{"compound": "Cs2AgCl3 (100)", "space_group": "Pnma", "system": "Cs termination above Cl", "method": "r2SCAN+rVV10", "theoretical surface band gap [eV]": 3.36}
{"compound": "rutile SnO2 (101)", "space_group": "P42/mnm", "system": "O termination above Sn", "method": "r2SCAN", "theoretical surface band gap [eV]": 1.33}